## TaNb2WSe8 [P-6m2, hexagonal]
PBEsol+DMFT results
largest paramagnetic-state d-shell local moment at long times: 0.266 Bohr magnetons
largest unscreened (instantaneous) d-shell local moment: 1.712 Bohr magnetons
quasiparticle mass enhancement: 1.119

## Pd3SeS5 [R3, rhombohedral]
PBEsol+DMFT results
largest paramagnetic-state d-shell local moment at long times: 0.038 Bohr magnetons
largest unscreened (instantaneous) d-shell local moment: 0.998 Bohr magnetons
quasiparticle mass enhancement: 1.039

## NbHf2Te3SSe2 [Cm, monoclinic]
PBEsol+DMFT results
largest paramagnetic-state d-shell local moment at long times: 0.329 Bohr magnetons
largest unscreened (instantaneous) d-shell local moment: 1.743 Bohr magnetons
quasiparticle mass enhancement: 1.158

## BaTi2AlO6 [Cm, monoclinic], uniaxially strained by -1% along [001]
PBEsol+DMFT results
largest paramagnetic-state d-shell local moment at long times: 0.982 Bohr magnetons
largest unscreened (instantaneous) d-shell local moment: 1.385 Bohr magnetons

## V2Fe2PtNi3 [I4mm, tetragonal], lattice fixed to that of Mn2Fe2PtNi3
PBEsol+DMFT results
largest paramagnetic-state d-shell local moment at long times: 2.089 Bohr magnetons
largest unscreened (instantaneous) d-shell local moment: 2.499 Bohr magnetons

## TaCo4Si5 [P4/mmm, tetragonal], lattice fixed to that of TaCo4Al5
PBEsol+DMFT results
largest paramagnetic-state d-shell local moment at long times: 0.297 Bohr magnetons
largest unscreened (instantaneous) d-shell local moment: 1.344 Bohr magnetons
quasiparticle mass enhancement: 1.394

## Ti3Co3Cu4 [P3m1]
PBEsol+DMFT results
largest paramagnetic-state d-shell local moment at long times: 1.073 Bohr magnetons
largest unscreened (instantaneous) d-shell local moment: 1.692 Bohr magnetons
quasiparticle mass enhancement: 1.985

## Ti2WMoCo8 [P3m1, trigonal]
PBEsol+DMFT results
largest paramagnetic-state d-shell local moment at long times: 0.410 Bohr magnetons
largest unscreened (instantaneous) d-shell local moment: 1.792 Bohr magnetons
quasiparticle mass enhancement: 1.508

## HfCoGe [Pnma]
PBEsol+DMFT results
largest paramagnetic-state d-shell local moment at long times: 0.214 Bohr magnetons
largest unscreened (instantaneous) d-shell local moment: 1.421 Bohr magnetons
quasiparticle mass enhancement: 1.290

## Co3Pt2 [P-3m1, trigonal]
PBEsol+DMFT results
largest paramagnetic-state d-shell local moment at long times: 1.181 Bohr magnetons
largest unscreened (instantaneous) d-shell local moment: 1.759 Bohr magnetons
quasiparticle mass enhancement: 2.379

## RuIr2AgCu4 [R-3m, rhombohedral]
PBEsol+DMFT results
largest paramagnetic-state d-shell local moment at long times: 0.541 Bohr magnetons
largest unscreened (instantaneous) d-shell local moment: 1.629 Bohr magnetons
quasiparticle mass enhancement: 1.186

## Fe5SbAs3 [Imm2], +6.75% shear strain between [001] and [100]
PBEsol+DMFT results
largest paramagnetic-state d-shell local moment at long times: 1.420 Bohr magnetons
largest unscreened (instantaneous) d-shell local moment: 2.136 Bohr magnetons
quasiparticle mass enhancement: 2.502

## Ti4WCu3 [P4/mmm, tetragonal]
PBEsol+DMFT results
largest paramagnetic-state d-shell local moment at long times: 0.619 Bohr magnetons
largest unscreened (instantaneous) d-shell local moment: 1.752 Bohr magnetons
quasiparticle mass enhancement: 1.440

## AgTlRuF6 [F-43m, cubic]
PBEsol+DMFT results
largest paramagnetic-state d-shell local moment at long times: 1.847 Bohr magnetons
largest unscreened (instantaneous) d-shell local moment: 2.073 Bohr magnetons

## Co2Ru2GeSi [P4mm], on the lattice of Co2Ni2GeSi
PBEsol+DMFT results
largest paramagnetic-state d-shell local moment at long times: 0.227 Bohr magnetons
largest unscreened (instantaneous) d-shell local moment: 1.498 Bohr magnetons
quasiparticle mass enhancement: 1.309

## RuCo3Ni2 [Amm2, orthorhombic]
PBEsol+DMFT results
largest paramagnetic-state d-shell local moment at long times: 1.089 Bohr magnetons
largest unscreened (instantaneous) d-shell local moment: 1.708 Bohr magnetons
quasiparticle mass enhancement: 2.261

## Co7Al [Fm-3m, cubic]
PBEsol+DMFT results
largest paramagnetic-state d-shell local moment at long times: 0.717 Bohr magnetons
largest unscreened (instantaneous) d-shell local moment: 1.641 Bohr magnetons
quasiparticle mass enhancement: 2.073

## Mn2PdAu3 [Cmmm, orthorhombic]
PBEsol+DMFT results
largest paramagnetic-state d-shell local moment at long times: 3.892 Bohr magnetons
largest unscreened (instantaneous) d-shell local moment: 3.976 Bohr magnetons

## Cr3Si-type Mo3Al
PBEsol+DMFT results
largest paramagnetic-state d-shell local moment at long times: 0.079 Bohr magnetons
largest unscreened (instantaneous) d-shell local moment: 1.756 Bohr magnetons
quasiparticle mass enhancement: 1.105

## MoAlO2 [R-3m, rhombohedral]
PBEsol+DMFT results
largest paramagnetic-state d-shell local moment at long times: 0.074 Bohr magnetons
largest unscreened (instantaneous) d-shell local moment: 1.622 Bohr magnetons
quasiparticle mass enhancement: 1.126

## Ag2Co8Ni [C2/m, monoclinic]
PBEsol+DMFT results
largest paramagnetic-state d-shell local moment at long times: 1.254 Bohr magnetons
largest unscreened (instantaneous) d-shell local moment: 1.748 Bohr magnetons
quasiparticle mass enhancement: 3.394

## La2NiCuSi4 [Amm2, orthorhombic], under biaxial strain of +2.4% in the (001) plane
PBEsol+DMFT results
largest paramagnetic-state d-shell local moment at long times: 0.027 Bohr magnetons
largest unscreened (instantaneous) d-shell local moment: 0.985 Bohr magnetons
quasiparticle mass enhancement: 1.048

## Pb2YFe3O8 [P4/mmm, tetragonal], lattice fixed to that of Ba2YFe3O8
PBEsol+DMFT results
largest paramagnetic-state d-shell local moment at long times: 4.673 Bohr magnetons
largest unscreened (instantaneous) d-shell local moment: 4.703 Bohr magnetons

## Nb2RuCo3 [R-3m, rhombohedral]
PBEsol+DMFT results
largest paramagnetic-state d-shell local moment at long times: 0.306 Bohr magnetons
largest unscreened (instantaneous) d-shell local moment: 1.753 Bohr magnetons
quasiparticle mass enhancement: 1.397

## ScFeO3 [R-3c]
PBEsol+DMFT results
largest paramagnetic-state d-shell local moment at long times: 4.648 Bohr magnetons
largest unscreened (instantaneous) d-shell local moment: 4.680 Bohr magnetons

## HfMo2C2 [R-3m, rhombohedral]
PBEsol+DMFT results
largest paramagnetic-state d-shell local moment at long times: 0.126 Bohr magnetons
largest unscreened (instantaneous) d-shell local moment: 1.750 Bohr magnetons
quasiparticle mass enhancement: 1.099

## CrTi3C2N2 [P3m1, trigonal]
PBEsol+DMFT results
largest paramagnetic-state d-shell local moment at long times: 0.293 Bohr magnetons
largest unscreened (instantaneous) d-shell local moment: 1.912 Bohr magnetons
quasiparticle mass enhancement: 1.236

## FePt6Ni [P4/mmm, tetragonal], under biaxial strain of -2% in the (001) plane
PBEsol+DMFT results
largest paramagnetic-state d-shell local moment at long times: 2.878 Bohr magnetons
largest unscreened (instantaneous) d-shell local moment: 3.038 Bohr magnetons

## FeCoPt2Ni2 [P-6m2, hexagonal], at 4 GPa
PBEsol+DMFT results
largest paramagnetic-state d-shell local moment at long times: 2.615 Bohr magnetons
largest unscreened (instantaneous) d-shell local moment: 2.817 Bohr magnetons

## KYNiCl6 [P312, trigonal]
PBEsol+DMFT results
largest paramagnetic-state d-shell local moment at long times: 1.865 Bohr magnetons
largest unscreened (instantaneous) d-shell local moment: 1.901 Bohr magnetons

## Y2V2O7 [Fd-3m, cubic], at 1.5 GPa
PBEsol+DMFT results
largest paramagnetic-state d-shell local moment at long times: 0.979 Bohr magnetons
largest unscreened (instantaneous) d-shell local moment: 1.520 Bohr magnetons

## ZrSnMoO6 [Cm, monoclinic]
PBEsol+DMFT results
largest paramagnetic-state d-shell local moment at long times: 1.771 Bohr magnetons
largest unscreened (instantaneous) d-shell local moment: 2.165 Bohr magnetons